hexagonal scandium palladium magnesium silicide Sc3Pd2Mg3Si [No. 189] | PBEsol | lowest optical phonon at the zone centre (negative if imaginary) 87.43 cm⁻¹ | resistivity from phonons at 300 K (in the basal plane) 69.55 μΩ cm | resistivity from phonons at 300 K (along c) 25.50 μΩ cm | electron-phonon coupling constant λ 0.493 | electrons' mean free path at 300 K 3.896 nm